{"compound": "NiSr3", "space_group": "#182", "system": "on the lattice of Sr3Pt", "method": "DFT (r2SCAN)", "computed Eg [eV]": 0.0}
{"compound": "Be2Si2P3As", "space_group": "#1", "system": "P1 order with 58% unlike pairs", "method": "PBEsol+D3(BJ)", "computed Eg [eV]": 0.4}